Computed values

1. amorphous Al2O3 with a surface OH concentration of 7.2 per nm², reaction O-H* + ZnEt2 → O-ZnEt* + C2H6 (first ligand exchange), 1.11 nm² surface cell: rev-vdW-DF2//r2SCAN+rVV10 (remark: r2SCAN+rVV10 missed its lab check on barriers; one patch of a glass that a learned potential made) activation energy from the adsorbed state 0.36 eV, apparent barrier referenced to separated reactants -0.47 eV, barrier for the back reaction of the adsorbed products 1.57 eV, overall energy barrier including desorption (largest rise from any state to a later one) 0.36 eV
2. clean (001) surface of silicon with 2×1 periodicity, reaction SnH4(g) → SnH3* + H* (dissociative adsorption) at the two atoms of one dimer (bare Ge and bare Ge), 2.36 nm² surface cell: HSE06-D3(BJ)//r2SCAN+rVV10 (remark: r2SCAN+rVV10 missed its lab check on barriers) activation energy from the adsorbed state 0.33 eV